InGa₂B₂As₅ (No. 160), substitutional silicon impurity at the boron site (SiB) (site 2 of 2), 1 in 8 | r2SCAN | calculated gap between filled and empty levels 0.000 eV
SnSi₈C (No. 1) | HSE06 | calculated gap between filled and empty levels 0.041 eV
orthorhombic CaTiO₃, substitutional scandium impurity at the titanium site (ScTi), 1 in 8 | DD-r2SCANH | calculated gap between filled and empty levels 0.000 eV | net spin moment of the cell 1 μB | largest spin moment on one atom 0.102 μB
In₅AlAs₆ (No. 6), substitutional silicon impurity at the indium site (SiIn) (site 5 of 5), 1 in 10 | PBEsol | calculated gap between filled and empty levels 0.000 eV
CaPdO₃ (No. 63), neutral palladium on the calcium site (PdCa), 30-atom cell | WC | calculated gap between filled and empty levels 0.102 eV
Sn₅Ge₂Si₅ (No. 1), neutral germanium on the tin site (GeSn) (site 2 of 5), 24-atom cell | r2SCAN | calculated gap between filled and empty levels 0.000 eV
Ca₄AuAgN₂ (No. 6), neutral vacant silver site (VAg), 32-atom cell | HSE06 | calculated gap between filled and empty levels 0.000 eV
ordered Sn₀.₀₆₂₅Ge₀.₉₃₇₅ (No. 38), neutral vacant germanium site (VGe) (site 9 of 11), 32-atom cell | HSE06 | calculated gap between filled and empty levels 0.000 eV
inverse Heusler Mn₂CoAl, substitutional zirconium impurity at the aluminum site (ZrAl), 1 in 8 | HSE06 (remark: doubtful: the moment doesn't fit the electron count, so bands are partly filled on this k-mesh) | calculated gap between filled and empty levels 0.000 eV | net spin moment of the cell 16.25 μB | largest spin moment on one atom 3.781 μB
Fr2NaTlCl6 (Fm-3m) | DD-PBE0 | calculated gap between filled and empty levels 4.511 eV
Cu₂HgSnS₄ (No. 121), substitutional nickel impurity at the copper site (NiCu), 1 in 8 | r2SCAN | calculated gap between filled and empty levels 0.000 eV
Sr2PrSbO6 (P21/c) | HSE06 | calculated gap between filled and empty levels 4.171 eV | largest spin moment on one atom 1.895 μB
Sn₄Ge₂S₃Te₃ (No. 6), substitutional antimony impurity at the tellurium site (SbTe) (next to 6 Sn), 1 in 6 | PBEsol | calculated gap between filled and empty levels 0.000 eV
SrVP₂O₈ (No. 12) | HISS | calculated gap between filled and empty levels 4.001 eV | largest spin moment on one atom 0.853 μB
Sn5Ge5Si2 (P3m1) | mBEEF | calculated gap between filled and empty levels 0.000 eV
BaWO₄ (No. 11), substitutional nitrogen impurity at the oxygen site (NO) (site 2 of 3), 1 in 16 | DD-r2SCANH | calculated gap between filled and empty levels 2.484 eV | net spin moment of the cell 1 μB | largest spin moment on one atom 0.551 μB
SrYBS₄ (No. 11), neutral sulfur on the boron site (SB), 28-atom cell | HSE06 | calculated gap between filled and empty levels 1.195 eV | net spin moment of the cell 1 μB | largest spin moment on one atom 0.227 μB
AgCuInGaSe₄ (No. 82), substitutional thallium impurity at the indium site (TlIn), 1 in 4 | PBEsol+U | calculated gap between filled and empty levels 0.032 eV
ScSeS (No. 12), neutral hydrogen interstitial (Hᵢ), 36-atom cell | HSE06 (remark: doubtful: a missing or small moment may come from starting with too little spin, or none) | calculated gap between filled and empty levels 0.000 eV
W3MoS5Te3 (Pm), Cl substituting for S (site 4 of 5), 1 in 10 | HSE12s | calculated gap between filled and empty levels 0.000 eV
In8N3As5 (Pmm2) | LDA | calculated gap between filled and empty levels 0.000 eV
Ba₄CoTaO₈ (No. 65) | PBE0 | calculated gap between filled and empty levels 3.570 eV | largest spin moment on one atom 3.118 μB
ordered Sn₀.₁₂₅Ge₀.₈₇₅Se₀.₈₇₅Te₀.₁₂₅ (No. 25), neutral vacant selenium site (VSe) (site 4 of 5), 32-atom cell | PBEsol | calculated gap between filled and empty levels 0.000 eV
KClF₆ (No. 148), substitutional selenium impurity at the chlorine site (SeCl), 1 in 4 | GW (G0W0 from r2SCAN) | calculated gap between filled and empty levels 3.940 eV